Computed values

silicon-doped GaSb with a dopant concentration of 10^20.38 cm⁻³, grown at 700 °C and anion share 0
functional: HSE (33% exact exchange) defect energies in mass action
log₁₀(p/cm⁻³): 20.31
supersaturation (μ − μ_sat): 0.253 eV